Computed values

[r2SCAN on HSE06 geometries] m-ZrO2, F at an interstitial site neighboring Nb incorporated on the Zr sublattice, charge -1, spin 1/2, about C1 symmetry, nucleus: O with 1 Nb at 1.99 Å and 2 Zr at 2.07 to 2.08 Å, 1.99 Å from the atom with the most spin (remark: in a test radical the isotropic part was over 25% off the all-electron value): ¹⁷O hyperfine coupling (Axx + Ayy + Azz)/3 = -0.04 MHz, ¹⁷O dipolar hyperfine coupling T (A∥ = a_iso + 2T) = -3.66 MHz
[DFT (r2SCAN)] amorphous gallium-zinc oxide (1:2 Ga:Zn), Ga atom (neighbours O at 1.83, 1.90 and 1.91 Å; nearest metal Ga at 3.12 Å; 1.72 Å from the defect) with the most spin in its sphere at an O vacancy holding one H (charge 0; as H on metal; the missing O was bonded to 3 Ga; nearest metals Ga at 1.7 Å, Ga at 1.9 Å, Ga at 2.3 Å, Zn at 3.4 Å and Zn at 3.7 Å) (remark: not checked against measurements; a learned potential made the glass; it may ionize in a larger cell; this method's Ga and In couplings were 30 to 70% too small in two measured radicals; the isotropic part lacks core polarization; this form is never the stable one in HSE06): a_iso for ⁶⁹Ga = 3052 MHz, smallest-magnitude principal value of the ⁶⁹Ga hyperfine tensor = 2990 MHz, principal value of A(⁶⁹Ga) with the second-largest magnitude = 2992 MHz, largest-magnitude ⁶⁹Ga A-tensor principal component = 3173 MHz
[ωB97M-V//ωB97X-D3(BJ)] protonolysis reaction WCl4I(g) + HI(g) → WCl3I2(g) + HCl(g) (remark: this method missed its lab check on activation energies; strong spin-orbit coupling is left out): enthalpy barrier at 298 K with respect to the free reactants on the doublet potential energy surface = 23.8 kJ/mol
[LAK on r2SCAN geometries] amorphous indium-gallium oxide (1:5 In:Ga), O atom (bonded to 3 Ga; 2.95 Å from the defect) at interstitial H (charge +1; as a hydroxyl; nearest metals Ga at 2.4 Å, Ga at 2.5 Å, Ga at 2.6 Å, In at 2.8 Å and Ga at 2.8 Å) (remark: such values missed their lab check; a learned potential made the glass): C_Q (e²qQ/h) of ¹⁷O = 5.15 MHz
[ωB97M-V/SMD//B3LYP-D4 with no outer waters] aqueous [Sr(C6H5O7)(OH)(H2O)4]²⁻, distorted square antiprismatic, singlet, ligand bound by 1 alcohol OH and 2 carboxyl O, protonated at coordinated alcohol O; ligand, in any protonation state: citrate: HOMO energy = -9.372 eV, orbital energy of the possibly diffuse LUMO = 0.603 eV, ΔG_solv (implicit solvent) = -816.1 kJ/mol, magnitude of the dipole moment with the center of mass as origin = 19.22 D
[DFT (r2SCAN)] α-quartz SiO2 in P3221, Ge on Si's site next to interstitial Na, net spin 0 μB at charge +1 and 1 μB at charge 0, in a metastable form at charge 0 (remark: one charge is never the lowest (negative U); from an extrapolated curve; such values missed their lab check): reorganization energy in charge state 0, from the optimized geometry of charge state +1 = 2.34 eV, dimensionless Huang–Rhys coupling constant S for the defect relaxing in charge state 0 from its charge +1 geometry = 72
[RPBE//rev-vdW-DF2] reaction CH3N(CH2)CH2CH(CH3)O* → CH3NCH2CH(CH3)O* + CH2* on Al/Cu-terminated θ-CuAl2(101) (remark: the surface itself rearranges): transition-state energy relative to the adsorbed reactant = 1.23 eV
[DFT (r2SCAN)] amorphous indium-zinc oxide (1:2 In:Zn), O atom (bonded to 3 In; 3.70 Å from the defect) at an O vacancy (charge +2; the missing O was bonded to 2 In and 2 Zn; nearest metals Zn at 2.1 Å, Zn at 2.3 Å, In at 2.4 Å, In at 2.4 Å and Zn at 2.8 Å) (remark: such values missed their lab check; a learned potential made the glass; includes a lasting rearrangement of the glass): C_Q (e²qQ/h) of ¹⁷O = 4.52 MHz, electric-field-gradient (EFG) asymmetry η = 0.07